DFT results

| Crystal | Space group | System | Theory | Remark | Result |
|---|---|---|---|---|---|
| BiNF | R3m | - | r2SCAN+rVV10 | - | E_form -0.46 eV atom⁻¹ |
| La3Au3Sb4 | I-43d | temperature: 300, bands: hse06, carriers: electrons, doping: 19 | strained cells' levels (r2SCAN, without spin-orbit coupling) | - | electron DP constant 1.2 eV |
| AuO | I41/a | - | r²SCAN | - | net magnetization 0.00 μ_B/atom |
| NaCa2GdFe4Ti8O24 | Pm | - | r2SCAN+U | - | E_form -2.94 eV atom⁻¹ |
| Nb2CAs MAX phase | P63/mmc | - | r²SCAN | - | E_form -0.75 eV atom⁻¹ |
| pyrite-type nickel disulphide | Pa3̄ | gap: own, wavelength: 193, period: 100, width: 30, height: 150 | Meep, on r2SCAN | - | wire grid polarizer contrast ratio at 193 nm 37.0 dB; transmittance of the wire-grid polariser at a wavelength of 193 nm 24 % |
| O1-CoO2 | P-3m1 | - | r²SCAN | the magnetic order is undecided | net magnetization 0.00 μ_B/atom |
| SnBa₂ | Pnma | - | r2SCAN+rVV10 | - | net magnetization 0.00 μ_B/atom |